First-principles data

With transition-state theory on RPBE with r²SCAN+rVV10's prefactor, we obtain for a single Au adatom at a close-packed step of Cu(100) (remark: the same calculation in r2SCAN+rVV10 missed its lab check on barriers) a terrace hopping rate per path at 25 °C of 29000 s⁻¹, a terrace hopping rate per path at 100 °C of 1.1e+06 s⁻¹, a terrace hopping rate per path at 250 °C of 6.8e+07 s⁻¹ and a terrace hopping rate per path at 400 °C of 6.8e+08 s⁻¹.

Calculations on α-PbO2-like TiO2 with Hf occupying 1 of the Ti sites in 16 formula units (no external stress) with r²SCAN+rVV10 (remark: this method missed its lab check; these methods wrongly put other TiO2 phases below rutile; the α-PbO2-type cell's phonons weren't tested) yield an energy with the rutile phase taken as zero of -33.6 meV per formula unit.

With DD-r²SCAN, we obtain for Vac_{O}-H_{i} in monoclinic HfO2 (P2_1/c, monoclinic) (most favourable atomic arrangement for each defect charge) (remark: the supercell may bias an open shell's anisotropy; not checked against measurements) a biaxial strain coefficient of the formation energy ((001) plane, tensile strain positive) in charge state -2, Fermi energy at the valence-band maximum of -138 meV/% and a ∂E_form/∂ε for [100] uniaxial loading with free lateral relaxation, tensile strain positive, charge -2, Fermi energy at the VBM of -124 meV/%.

Calculations on the reaction O-H* + TaCl5 → O-TaCl4* + HCl (first ligand exchange) on hydroxylated (101) surface of α-cristobalite SiO2, 4.9 OH nm⁻², all single silanols (lateral cell area of 1.63 nm²) with HSE06-D3(BJ)//r²SCAN+rVV10 (remark: not checked against measurements) yield an adsorption energy before reaction (negative if bound) of -1.22 eV, an E_rxn (separated products vs. separated reactants) of -0.73 eV, a ΔE_rxn from the separated reactants to the separated products, at the most favourable site found of -0.71 eV, a product-complex energy relative to the separated reactants (products adsorbed, not yet desorbed) of -1.14 eV and a product desorption energy of 0.41 eV.